DFT results

crystal & symmetry & case & functional & remark & result \\
\hline
IPdTe (001) & P42/mmc, tetragonal & film thickness 5.6 Å & WC & - & near-Fermi-level density of states (DOS, window half-width ≈ 0.2 eV) 0.673 states/eV per atom \\
CeLiSn2 (001) & Cmcm, orthorhombic & film thickness 6.8 Å & PBEsol+SOC & - & near-Fermi-level density of states (DOS, window half-width ≈ 0.2 eV) 2.697 states/eV per atom \\
CuIn3Ir2Mg3 & P-62m, hexagonal & Li dopant on a Mg site, substituted fraction x = 1/9 & TM & doubtful: it includes the strain energy of another functional's geometry & energy of substitution 0.31 eV \\
Ba3N2OZn & P4/mmm, tetragonal & As dopant on a N site, substituted fraction x = 1/8 & HLE17 & - & computed largest eigenvalue gap in the neighborhood of the Fermi level 1.539 eV; computed HOMO-LUMO energy gap ΔE_HL 1.539 eV \\
Mo4NbW2 & Fmmm, orthorhombic & - & HSE & - & computed energy gap 0.00 eV \\
LiHTe & Pmc21 & - & LDA & - & average volume per atom 21.1 Å^3/atom \\
Au2Bi3Cu4Sn3 & P3m1, trigonal & - & HSE12s & - & near-Fermi-level density of states (DOS, window half-width ≈ 0.4 eV) 0.372 states/eV per atom \\
MoN2Zr & R-3, rhombohedral & neutral vacancy on the Zr sublattice (site 2 of 2), supercell size: 48 atoms & LDA & - & near-Fermi-level density of states (DOS, window half-width ≈ 0.4 eV) 0.354 states/eV per atom \\
CoPTa4 & P4/mcc, tetragonal & C dopant on a P site, substituted fraction x = 1/4 & HSE & doubtful: it includes the strain energy of another functional's geometry & energy of substitution 2.79 eV \\
Rh5W (10-10) & P-62m, hexagonal & film thickness 12.2 Å & HSE & - & near-Fermi-level density of states (DOS, window half-width ≈ 0.2 eV) 0.834 states/eV per atom \\
Cl3CsSr & P4/mbm, tetragonal & Se dopant on a Cl site (2-fold site), substituted fraction x = 1/18 & HSE & - & energy of substitution 3.09 eV \\
D022 Ni3Ta & I4/mmm, tetragonal & - & r2SCAN+rVV10 & - & near-Fermi-level density of states (DOS, window half-width ≈ 0.2 eV) 0.361 states/eV per atom; Fermi-surface average of v_F 4.546 10⁵ m/s \\
NbRu2Ta2W (100) & Cmmm, orthorhombic & film thickness 6.7 Å & HSE & - & work function φ 4.71 eV \\
NaSe2 & I-42d, tetragonal & S dopant on a Se site (4-fold site), substituted fraction x = 1/32 & LDA & doubtful: it includes the strain energy of another functional's geometry & energy of substitution -0.21 eV \\
C5Ta3TiV & R3m, rhombohedral & neutral vacancy on the C sublattice (site 3 of 5), 40-site supercell, all Δμ = 0 relative to the elemental phases & MACE-MPA-0 (machine-learned potential) & - & ΔE_f 0.75 eV \\
Hf2Ta3V2C7 & R3m & - & optB88-vdW & doubtful: it includes the strain energy of another functional's geometry & formation energy per atom -0.75 eV atom⁻¹ \\
Al3Co (100) & P42/mnm, tetragonal & film thickness 9.3 Å & OFR2 & - & computed energy gap 0.00 eV \\
Cd2Mg2SSe5Zn2 & C2, monoclinic & - & PET-OMat-S (machine-learned potential) & - & formation energy per atom -0.87 eV atom⁻¹ \\
Al2Co5Ir & Amm2, orthorhombic & neutral Co-on-Al antisite defect (site 1 of 2), supercell size: 32 atoms & GGA-PBEsol & - & near-Fermi-level density of states (DOS, window half-width ≈ 0.4 eV) 1.240 states/eV per atom; spin polarisation in the vicinity of the Fermi level -52.54 %; net spin magnetic moment per cell 30.48 Bohr magnetons; maximum spin magnetic moment on a single atom 1.577 Bohr magnetons \\
Al4LaSc & F-43m, cubic & Zr dopant on a Sc site, substituted fraction x = 1/4 & rMS-RPBEl & - & near-Fermi-level density of states (DOS, window half-width ≈ 0.4 eV) 0.570 states/eV per atom \\
Ga2Al2Te3Se3 & P1 & - & GGA-PBEsol & doubtful & hole eff. mass (directional harmonic avg.) 0.496 m_e \\
Ga2Mg6Pt & P-62m, hexagonal & - & PET-OMat-S (machine-learned potential) & - & elastic constant C44 26.10 GPa; Poisson's ratio from the Hill-averaged bulk and shear moduli 0.271; polycrystalline longitudinal sound velocity 4.512 km/s; v_t (polycrystal) 2.530 km/s; Θ_D (elastic) 311.3 K \\
CdPb3S5Sn & R3m, rhombohedral & - & GGA-PBEsol & - & lowest ω_opt(Γ) (< 0 if imaginary) 36.08 1/cm \\
MnFe6Pt3Ni4 & P4mm & Co substituting for Fe (site 4 of 6), 16.7% Co & r²SCAN & - & a-axis lattice constant 2.663 Å; ⟨d⟩ from the doped site to its 12 NNs 2.595 Å; change in cell volume per atom -0.732 % \\